Simulation summary

When BaCdPCl (R3m) is calculated with PET-MAD-S 1.6 (machine-learned potential), the min. optical phonon freq. at Γ (imag. as negative) is 72.45 cm-1.

We ran PET-OMat-S (machine-learned potential) on FeSi₂Ta₂ (P4/mbm) (at 6 GPa) and found that its atomic volume is 14 Å3/atom.

When GaGePt₆ (I4̄2m) is calculated with HSE06 hybrid DFT, the average DOS within approximately ±0.2 eV of the Fermi level is 0.411 states/eV per atom.

We ran DFT (PBEsol) on CrIrTiZn (F4̄3m) (spins parallel) and found that its total magnetic moment per atom is 0.7 μB per atom.

When Ba₂BiO₆Sb (Cm) is calculated with r2SCAN meta-GGA, the calculated energy band gap is 0.8 eV.

We ran r2SCAN-L on rhombohedral vanadium sesquioxide and found that its total magnetic moment per atom is 0.8 μB per atom.

We ran DFT-LDA on ordered FeAl₁.₅Ga₀.₅ (Fd3̄m) (on the lattice of Fe2Al3Si) and found that its average DOS within approximately ±0.4 eV of the Fermi level is 0.643 states/eV per atom.

When FPoRb₃ (Pm3̄m) is calculated with DFT-LDA, the atomic volume is 31 Å3/atom.